CuGaGe in F-43m, (110) surface, 8.2 Å film by HISS+SOC -> calculated band gap 0.00 eV
Ba1 Cu1 Se2 (100) in P4/nmm, thickness t = 9.1 Å by MS1 (remark: doubtful) -> density of states within about 0.2 eV of the Fermi level 0.422 states/eV per atom